{"compound": "NaCrF₆", "space_group": "R3̄", "system": "substitutional Mn impurity at the Cr site, sublattice concentration 1/4", "method": "DFT-r2SCAN", "density of states within about 0.4 eV of the Fermi level [states/eV per atom]": 0.284, "spin polarisation near the Fermi level [%]": 98.04, "net spin moment of the cell [μB]": 5, "largest spin moment on one atom [μB]": 2.271}
{"compound": "PtPdCuSn", "space_group": "I4̄m2", "system": "substitutional Co impurity at the Pt site, sublattice concentration 1/8", "method": "optPBE-vdW", "density of states within about 0.4 eV of the Fermi level [states/eV per atom]": 0.390}
{"compound": "Sr₂Pd₃ZnSi₄", "space_group": "P4̄m2", "system": "substitutional As impurity at the Si site (site 2 of 3), 25% As-doped", "method": "LAK", "density of states within about 0.4 eV of the Fermi level [states/eV per atom]": 0.403}
{"compound": "TaW₄Si₁₀", "space_group": "I4/mmm", "system": "substitutional Re impurity at the W site (site 1 of 2), 12.5% Re-doped", "method": "DFT-r2SCAN", "density of states within about 0.4 eV of the Fermi level [states/eV per atom]": 0.150}